We ran r2SCAN+rVV10 and HSE06 on SnCrS3 [R-3] and found that its strongest infrared line is 307 cm-1, its strongest infrared line's intensity is 687 km/mol, its total infrared intensity is 1816 km/mol and its highest polar longitudinal frequency is 359 cm-1.

When dolomite-type BaTiB2O6 is calculated with DFT-r2SCAN, the electronic permittivity is 3.82, the ionic permittivity is 12.9, the refractive index is 1.95, the birefringence is 0.230, the reflectance below the gap is 0.104 and the electronic polarisability is 13.9 Å³ per formula unit.